Simulation summary

## Sc2InAl2N5 [R-3m], Zr substituting for Sc, 25% Zr doping
LDA results
calculated maximum gap around the Fermi energy: 0.310 eV
calculated gap between the highest occupied and lowest unoccupied levels: 0.000 eV

## barium disulfide [Cmcm], (001) facet, 15.0 Å thin film
PBE+D3(BJ) results
surface energy: 0.5 J m⁻²

## GaAlNAs [P3m1], neutral Ga monovacancy (4-fold site), cell size N_atoms = 32
GGA-PBEsol results
DOS near EF (about ±0.4 eV): 0.136 states/eV per atom

## L10 CoPt [P4/mmm], (110) surface, 5.7 Å film
GGA-PBE results
surface energy: 2.2 J m⁻²

## Cd3Hg2SeTe4 [I-4m2], (100) facet, 4.6 Å thin film
WC results
valence band maximum below the vacuum level: 5.3 eV

## 2H-AgCoO2 [P63/mmc]
r²SCAN results
calculated minimum vertical band gap: 1.246 eV

## ordered In0.5Al0.5P [Pmc21], (010) facet, 20.8 Å thin film
GGA-PBEsol results
CBM depth below vacuum: 4.0 eV

## beta-Ga2Se3 [Cc], (010) surface, 17.5 Å film
LAK results
CBM depth below vacuum: 3.8 eV